Simulation summary

1. Y<sub>12</sub>Ni<sub>6</sub>P (yttrium nickel phosphide) (Im-3): DFT (r2SCAN) volume 23.6 A^3/atom
2. intermetallic TaNbMo (Fmm2): DFT (r2SCAN) volume 17.1 A^3/atom
3. Na<sub>2</sub>Er<sub>2</sub>HfS<sub>6</sub> (sodium erbium hafnium sulfide) (C2/m): DFT (r2SCAN) volume 23.3 A^3/atom
4. KBeSnCl5 (C2/c): r2SCAN+rVV10 volume 27.6 A^3/atom